First-principles data

## orthorhombic Mo12NiSi3(001) (space group No. 47)
r²SCAN results
adsorption energy of the undissociated NH3 molecule with the r²SCAN meta-GGA: -1.20 eV